We ran optB86b-vdW on r²SCAN geometries on vacancy-mediated platinum diffusion in NbSi2 (space group P6_222, No. 180) (substituting for Nb, as a complex with a vacant Nb site) (remark: not checked against measurements; an upper bound; activation energies built on it missed their lab check) and found that its activation energy for migration in the [001] direction is 4.73 eV, its E_m (3D), upper bound is 5.13 eV and its maximum saddle-point energy of the dopant-moving jumps, with the lowest dopant–vacancy pair as zero is 3.73 eV.
When IrO2 (space group P4_2/mnm, No. 136) (rutile-type structure, uniaxial tension along [001], other stresses relaxed) is calculated with DFT-r2SCAN (remark: run without spin, though a magnetic state lies lower at the highest stress; past the first instability in r2SCAN), the elastic strain energy per atom under a tensile strain of 15% is 350.5 meV atom⁻¹, the elastic strain energy per atom under a tensile strain of 17.5% is 451.4 meV atom⁻¹ and the elastic strain energy per atom under a tensile strain of 20% is 549.9 meV atom⁻¹.